DFT results

alumotantite (AlTaO$_{4}$), cobalt interstitial / r2SCAN, against HSE06's band edges / deepest defect energy level (above the VBM or below the CBM, whichever is closer) 2.22 eV
Zr3Ag4 (space group I4/mmm), (110) surface / r2SCAN / surface energy σ 1.5 J m-2
Ca$_{7}$ZnZr$_{8}$(BO$_{3}$)$_{16}$ (space group R$\bar{3}$) / PBE0 / theoretical density 3.74 g/cm3 / signed distance to the hull of all other phases (positive above) 22 meV atom⁻¹
Hf$_{2}$ZrAs (space group Cmcm) / r2SCAN / shear modulus μ 65 GPa / Young's modulus 167 GPa